First-principles data

Task: estimate the r2SCAN meta-GGA result for a (20-1)-oriented Sc5SiS5 surface (C2/m, monoclinic) (top layer Sc2S3, then Sc3SiS2).
Answer: WF 3.71 eV

Q: What does r2SCAN meta-GGA give for a (10-10)-oriented Mn3Fe2Si3 surface (P6_3/mcm, hexagonal) (top layer Si, then Fe)?
A: The WF is 4.91 eV.

Task: estimate the r²SCAN+rVV10 result for a (001)-oriented InTe5 surface (Cm, monoclinic) (top layer Te, then In, Te and Te).
Answer: WF 5.48 eV

Q: What does r2SCAN meta-GGA give for a (110)-oriented Zr6Rh7Al16 surface (Fm-3m, cubic) (top layer Zr2Rh3Al8, then 2 Al)?
A: The WF is 4.45 eV.